- rock-salt YSe (Fm-3m): vdW-DF-cx density of states within about 0.2 eV of the Fermi energy 0.494 states/eV per atom, mean Fermi velocity ⟨v_F⟩ 8.573 10⁵ m/s
- ordered Ta0.75Nb0.25Co2 (R3m), ε_biax = -1.5% in the (0001) plane: PBE (remark: doubtful) E_strained − E_unstrained 8.896 meV atom⁻¹
- B2 cesium chloride, ε_biax = +1.5% in the (001) plane: revPBE E_strained − E_unstrained 2.002 meV atom⁻¹, mean in-plane stress σ_∥ (positive = tensile) 0.548 GPa
- alumina (Al2O3) (R3m), ε_biax = -0.75% in the (0001) plane: SevenNet-l3i5 (machine-learned potential) E_strained − E_unstrained 1.819 meV atom⁻¹, mean in-plane stress σ_∥ (positive = tensile) -4.248 GPa
- HfTiSe3Te (P2_1/m): rev-vdW-DF2 computed band gap E_g 0.00 eV
- Pb2AlNbO6 (P4/mmm): PBEsol ΔE_f -2.25 eV per atom
- Hf3S4Se2, 2D form, +1.5% equibiaxial in-plane strain: WC computed smallest direct gap 1.240 eV
- GeSiCSn (R3m): PBE mean atomic volume 19.0 Å3/atom
- InGa3Te2Se2 (P3m1), pressure: 2 GPa: PBE+D3(BJ) (remark: doubtful: the gap is so narrow that the bands may be crossed or inverted) computed smallest direct gap 0.043 eV
- PbMg5SeTe5 (P3m1): PBE (remark: doubtful) directional harmonic mean hole mass ⟨1/m_h*⟩⁻¹ 2.336 mₑ
- MgLaScO4 (I4mm), pressure: 8 GPa: PBE computed smallest direct gap 2.867 eV
- HfNbCN (R3m), -1.5% uniaxial deformation along [1-100]: PBE mean atomic volume 11.5 Å3/atom
- Hf2SnSiO8 (I-4m2), ε_biax = +1.5% in the (001) plane: LAK directional harmonic mean hole mass ⟨1/m_h*⟩⁻¹ 3.774 mₑ, E_strained − E_unstrained 5.248 meV atom⁻¹, mean in-plane stress σ_∥ (positive = tensile) 5.182 GPa
- ordered NiSi0.25Ge0.75 (Pm), ε_biax = +2% in the (100) plane: PBEsol mean atomic volume 13.1 Å3/atom
- ScAl3C3 (P6_3/mmc), -1% uniaxial deformation along [0001]: r2SCAN E_strained − E_unstrained 1.247 meV atom⁻¹, σ (uniaxial, tension positive) -3.261 GPa
- CuSiSb2 (P4/mmm): rSCAN (remark: doubtful) mean Fermi velocity ⟨v_F⟩ 10.58 10⁵ m/s